{"compound": "LiMg3Au2 intermetallic", "space_group": "P4mm", "method": "r²SCAN", "ΔHf [eV/atom]": -0.5}
{"compound": "Cl6TeTl2", "space_group": "P21/c", "method": "PBE", "ΔHf [eV/atom]": -0.9}
{"compound": "Sr4P3 (strontium phosphide)", "space_group": "I-43d", "method": "r²SCAN", "ΔHf [eV/atom]": -1.2}
{"compound": "W2ReB3", "space_group": "Cmcm", "method": "r²SCAN", "ΔHf [eV/atom]": -0.3}